Calculated properties

Calculations on a (112̄0)-oriented surface of Nb₄C₂PS (P6̄m2, No. 187) (thickness t = 5.0 Å) with PET-OMAD-S (machine-learned potential) yield a specific surface energy of 2.28 J m⁻².